Simulation summary

formula, system, theory, remark, result
"Ge(110), with one H on each top Ge atom", "etch step (*Ge)(*GeH)2GeCl + HF(g) → (*Ge)(*GeH)GeClF + *GeH2 (HF breaking the Ge-Ge chain bond), 1.36 nm² cell", transition-state theory on RPBE//r2SCAN+rVV10, r2SCAN+rVV10 missed its lab check on barriers, log10(r/s⁻¹) for barrier crossing per vacant site from the gas at 1 Torr and 25 °C -35.0; log10(r/s⁻¹) for barrier crossing per vacant site from the gas at 1 Torr and 250 °C -18.6; log10(r/s⁻¹) for barrier crossing per vacant site from the gas at 1 Torr and 600 °C -9.8; log10 of the elementary-step rate constant in s⁻¹ from the adsorbed state at T = 25 °C -27.4
β-Si₃N₄(0001) with surface group densities of 6.0 nm⁻² for NH₂ and 6.0 nm⁻² for NH, "etch step (*N)2(*NH)Si(OH) + HCl(g) → (*N)2(*NH)SiCl + H2O(g) (HCl replacing OH), simulation cell of 1.50 nm²", transition-state theory on HSE06-D3(BJ)//r2SCAN+rVV10 with a ωB97M-V cluster correction, r2SCAN+rVV10 missed its lab check on barriers; a higher saddle may lie on the way, log10(r/s⁻¹) for barrier crossing per vacant site from the gas at 1 Torr and 250 °C -12.9; log10(r/s⁻¹) for barrier crossing per vacant site from the gas at 1 Torr and 600 °C -6.5
"α-cristobalite SiO₂(101), θ(F) = 4.9 nm⁻²", "ligand transfer F* + AlF(CH3)2 → CH3* + AlF2(CH3), which hands CH3 to a top Si atom (originally bonded to 3 O and 1 F), surface area of 1.63 nm² per cell", transition-state theory on ωB97M-V//r2SCAN+rVV10, r2SCAN+rVV10 missed its lab check on barriers; a higher saddle may lie on the way, "log10(rate/s⁻¹) per free site, from the gas at 1 Torr and 150 °C -5.1; log10(rate/s⁻¹) per free site, from the gas at 1 Torr and 250 °C -4.2; log10(rate/s⁻¹) per free site, from the gas at 1 Torr and 350 °C -3.6; log10 k_ads→TS (s⁻¹) at 150 °C, adsorbed state as reactant 0.2; log10 k_ads→TS (s⁻¹) at 250 °C, adsorbed state as reactant 2.2; log10 k_ads→TS (s⁻¹) at 350 °C, adsorbed state as reactant 3.6"
"GaAs(110), outermost Ga atoms each bonded to one OH, outermost As atoms each bonded to one H", "reaction O-H* + AlMe3 → O-AlMe2* + CH4 (first ligand exchange), A = 1.35 nm² per surface cell", transition-state theory on HSE06-D3(BJ)//r2SCAN+rVV10, r2SCAN+rVV10 missed its lab check on barriers, "log10(rate/s⁻¹) per free site from the gas at 1 Torr, 400 °C 4.6; log10 k_ads→TS (k in s⁻¹) at 100 °C 3.3; log10 k_ads→TS (k in s⁻¹) at 200 °C 5.4; log10 k_ads→TS (k in s⁻¹) at 300 °C 6.8; log10 k_ads→TS (k in s⁻¹) at 400 °C 7.7"